Compound  Symmetry  Case  Theory  Remark  Result
amorphous InGaZnO4 quenched at 270 K/ps  -  Ga atom (bonded to 4 O; 3.91 Å from the defect) at an O vacancy holding one H (charge -1; as H on metal; the missing O was bonded to 2 In and 2 Zn; nearest metals Zn at 1.8 Å, In at 2.1 Å, Zn at 2.1 Å, In at 2.4 Å and Ga at 3.3 Å)  HSE06 on r²SCAN geometries  such values missed their lab check; a learned potential made the glass; it may ionize in a larger cell; metals trap two of the electrons, and in HSE06 such forms are almost never as stable as charge +1  ⁷¹Ga quadrupole coupling constant (C_Q) 14.4 MHz
clean monoclinic HfO2(-111) surface  -  surface Hf atom (bonded to 6 O, and to O of the adsorbate; 1.3 Å below the adsorbate-free surface's top heavy atom; one of 2 alike) beside reacted HCOOH (split into CHO2 (on Hf) and H (on O)), adsorbed at an areal density of 0.76/nm²  r²SCAN+rVV10  other products may be lower  shortest Hf–O bond 2.05 Å; d_max(Hf–O) 2.22 Å; d(Hf–O_ads) 2.17 Å
substitutional Ni on the Mo site in freestanding 2H-MoS2 monolayer  -  -  r²SCAN+rVV10 with spin–orbit coupling  such values missed their lab check  trap level Et − Ev (1+/0) 0.14 eV; trap depth Ec − Et (1+/0) 1.58 eV; absolute (+1/0) transition level (vacuum level = 0) -5.98 eV; trap level Et − Ev (0/1-) 1.23 eV; trap depth Ec − Et (0/1-) 0.49 eV; absolute (0/-1) transition level (vacuum level = 0) -4.89 eV
amorphous In-Ga-Zn-O (In:Ga:Zn = 1:1:2)  -  Ga atom (bonded to 4 O; 3.74 Å from the defect) at an O vacancy (charge 0; the missing O was bonded to 2 In and 2 Zn; nearest metals Zn at 1.7 Å, In at 2.2 Å, In at 2.6 Å, Zn at 3.0 Å and Ga at 3.1 Å)  DFT-r2SCAN  not checked against measurements; a learned potential made the glass; with the core hole its sign may differ  Ga 1s BE shift (initial state only) vs. mean Ga BE of the defect-free film -0.03 eV; initial-state gallium 1s core-electron binding energy minus that of the same atom without the defect 0.14 eV
Mg+Si co-substituted GaN in the zinc blende structure (cation site fractions: Mg 16.7%, Si 16.7%)  -  σ = 0, single SQS configuration, Ga32Mg8Si8N48  DFT-PBEsol  the same calculation in HSE06 missed its lab check  theoretical band gap (counting any defect levels) 1.88 eV
wurtzite GaN alloyed with B at 8.33% of the cation sites  -  (0001) layer biaxially strained by +2%, one Ga44B4N48 quasirandom cell, no configurational averaging  DFT-PBEsol  not checked against measurements  open-circuit longitudinal sound velocity along the c axis 7.93 km s⁻¹
MgO  Fm-3m  vacancy of O next to a vacancy of O, charge +1, spin 1/2, about D2h symmetry, nucleus: Mg with 5 O at 2.03 to 2.10 Å, with the most spin, mean of 4 alike  PBEsol on HSE06 geometries  the isotropic part lacks core polarization  isotropic HFCC of magnesium-25 -10.2 MHz; ²⁵Mg axial hyperfine parameter b (A∥ = a + 2b) -1.06 MHz
amorphous indium-gallium oxide (1:1 In:Ga)  -  O atom (bonded to 2 In and 1 Ga; 2.83 Å from the defect) at an O vacancy holding one H (charge -1; as H on metal; the missing O was bonded to 3 In; nearest metals In at 1.7 Å, In at 1.9 Å, In at 2.4 Å, Ga at 3.4 Å and In at 3.4 Å)  LAK on r²SCAN geometries  such values missed their lab check; a learned potential made the glass; metals trap two of the electrons, and in HSE06 such forms are almost never as stable as charge +1  NQCC C_Q for ¹⁷O 4.41 MHz
rearranged form of bare β-Si3N4(0001)  -  recoil ejection of N from the surface, momentum imparted along the outward normal to the topmost atom, N, held to the surface by 2 N-Si bonds, 1.50 nm² surface cell at 0 K  DFT-r2SCAN  not checked against measurements  energy to remove a neutral N atom to infinity without relaxation 7.46 eV
electron-induced heterolytic cleavage SnHCl3 → SnCl3⁺ + H⁻ in the gas phase  -  -  B2GP-PLYP-D3(BJ)//ωB97X-D3(BJ)  not checked against measurements  minimum energy thermochemically required for the reaction at 0 K 11.01 eV
(O2)_i in a-GaZnO (Ga:Zn = 5:1)  -  at a void-edge site hosting molecular O2 (S = 1) at q = 0, neither O coordinated to a metal  HISS  a learned potential made the glass; not checked against measurements, and a related check on crystals missed; one site in one model  trap depth Ec − Et (0/2-) 1.20 eV; trap depth Ec − Et (0/1-) 1.46 eV; trap depth Ec − Et (1-/2-) 0.95 eV
zinc-blende boron nitride  -  B(i) center, charge 0, spin 1/2, about C2v symmetry, nucleus: N with 4 B at 1.52 to 1.58 Å, 2.23 Å from the atom with the most spin, mean of 4 alike  PBEsol on HSE06 geometries  -  isotropic hyperfine parameter A_iso of ¹⁴N 8.84 MHz; dipolar hyperfine coupling T of ¹⁴N (A∥ = A_iso + 2T) 1.13 MHz; e²Qq/h (¹⁴N) -0.77 MHz; local spin population from Voronoi analysis 0.019 electrons
α-aluminium oxide  -  Pd(Al) center  DFT-r2SCAN  the spin is unsure  unpaired-electron count n_unp at a net charge of +1 0.0; unpaired-electron count n_unp at a net charge of 0 1; unpaired-electron count n_unp at a net charge of -1 2; unpaired-electron count n_unp at a net charge of -2 1; unpaired-electron count n_unp at a net charge of -3 0.0; on-site magnetic moment of Pd in the 0 charge state, integrated over the PAW sphere 0.61 μB
fluorinated wurtzite ZnO (10-10) surface with an F coverage of 11.9 nm⁻²  -  ligand transfer F* + AlCl(CH3)2 → Cl* + AlF(CH3)2, which hands Cl to a top Zn atom (originally bonded to 4 F and 1 O), 1.34 nm^2 surface supercell  r²SCAN+rVV10  the surface is metastable, as it has a lower form  zero-point energy correction to the activation barrier, relative to the adsorbed state 0.00 eV; zero-point correction to the apparent activation barrier, measured from the separated reactants 0.04 eV; zero-point energy contribution to the adsorption energy prior to reaction 0.04 eV; ZPE(separated products) − ZPE(separated reactants) 0.00 eV
NH2-adsorbed α-quartz SiO2 (0001) surface, 9.7 geminal silanol groups/nm²  -  molecular adsorption, coverage 0.70 nm⁻²  r²SCAN+rVV10  -  net charge of the adsorbed species by Bader partitioning 0.04 e; adsorption-induced vacuum level shift -0.39 eV; absolute net spin population of the adsorbate from Hirshfeld analysis 0.94 μB
surface reaction Al(C2H5)3Cl(ads) + RuCl(CO)3(ads) → Al(C2H5)2Cl(ads) + Ru(C2H5)Cl(CO)3(ads) on Al-terminated RuAl(100)  -  -  harmonic transition-state theory on optB88-vdW//rev-vdW-DF2  the same calculation in rev-vdW-DF2 missed its lab check on barriers; a pose with a barely broken bond is lower; the barrier may be too low, as DFT didn't follow the whole path; the barrier may be far too high, as the path may not begin at the reactant's lowest pose; an earlier saddle may be higher  log10 of the forward rate constant in s⁻¹ at 200 °C, per site at unit coverages -9.5; log10 of the forward rate constant in s⁻¹ at 300 °C, per site at unit coverages -5.4; log10 of the forward rate constant in s⁻¹ at 400 °C, per site at unit coverages -2.6
SiClI3* dissociation to SiClI2* + I* on the CoSi(100) surface exposing both Co and Si  -  -  harmonic transition-state theory on optB88-vdW//rev-vdW-DF2  the same calculation in rev-vdW-DF2 missed its lab check on barriers; an adsorbate has partly split  log10(kf/s⁻¹) at 200 °C 11.9; log10(kf/s⁻¹) at 300 °C 12.0; log10(kf/s⁻¹) at 400 °C 12.0
amorphous In-Ga-Zn oxide (In:Ga:Zn = 4:2:3)  -  O atom (bonded to 2 In, 1 Ga and 1 Zn; 3.52 Å from the defect) at an O vacancy (charge 0; the missing O was bonded to 2 In, 1 Ga and 1 Zn; nearest metals In at 1.7 Å, Zn at 1.9 Å, In at 2.5 Å, Ga at 2.6 Å and Zn at 3.5 Å)  LAK on r²SCAN geometries  such values missed their lab check; a learned potential made the glass; it may ionize in a larger cell  NQCC C_Q for ¹⁷O -1.39 MHz
In2O3 (Ia-3) doped with scandium to 9.5×10²⁰ cm⁻³ (3.12% of the indium sites)  -  periodically repeated neutral dopants, site with 6 O neighbors and point symmetry 2, r2SCAN lattice constants of the pristine host, no SOC  LAK on r²SCAN geometries  not checked against measurements; another form is close in energy, and other methods may prefer it  rms electron–defect scattering matrix element of the dopant multiplied by supercell volume Ω, for q = 0.62 Å⁻¹ at 1.21 eV from the conduction band edge 52 eV Å³
4H-carborundum  P63mc  Sn(C) center, Wyckoff 2b site, 4-fold coordinated by Si, mean neighbour distance 1.88 Å  DFT-HSE06  -  ZPL of the conduction-band-to-defect transition (initial charge state +1) 2.24 eV; lattice relaxation energy for electron capture by the +1 charge state 0.39 eV; average vibrational quantum for electron capture by a centre of charge +1 83 meV; lower limit of the Huang-Rhys parameter for electron capture at q = +1 4.7; configuration-coordinate crossing-point barrier for electron capture by the +1 charge state 2.20 eV; PL peak position for radiative electron capture by the +1 charge state 1.85 eV
gaseous Sc(N(CH3)2)3  -  at 10 Pa with 100 Pa N2 as the bath gas  r²SCAN-D4//PBE0-D3(BJ)  not checked against measurements  common logarithm of the equilibrium monomer content at 100 °C, as a fraction of formula units -10.0; common logarithm of the equilibrium monomer content at 200 °C, as a fraction of formula units -6.5; common logarithm of the equilibrium monomer content at 300 °C, as a fraction of formula units -4.2; common logarithm of the equilibrium monomer content at 400 °C, as a fraction of formula units -2.6
amorphous Ta2O5 with 4.7 OH per 100 Å² of surface  -  reaction [C4H9O3P]H* + MoCl5 → [C4H9O3P]MoCl4* + HCl at a full inhibitor layer of butylphosphonic acid (bound by BuPO3H2 + OH* → PC4H10O3* + H2O; 4.7 per nm²), simulation cell cross-section 1.27 nm²  rev-vdW-DF2//r²SCAN+rVV10  not checked against measurements; one patch of a glass that a learned potential made; the slab has a lower form  ΔEr for non-interacting reactants going to non-interacting products 1.44 eV
wurtzite Al0.67Sc0.33N alloyed with Ga at 16.7% of the cation sites  -  (0001) layer biaxially strained by 0%, one Al24Sc16Ga8N48 quasirandom cell, no configurational averaging  r²SCAN+rVV10  the same calculation in HSE06 missed its lab check  theoretical band gap (counting any defect levels) 3.70 eV
gas-phase dissociative ionization e⁻ + TaMe4 → TaMe3 + CH3⁺ + 2 e⁻  -  -  PBE0-D3(BJ)//ωB97X-D3(BJ)  not checked against measurements; a structure keeps a stray imaginary mode; a ground state's spin is unsure  minimum energy thermochemically required for the reaction at 0 K 13.06 eV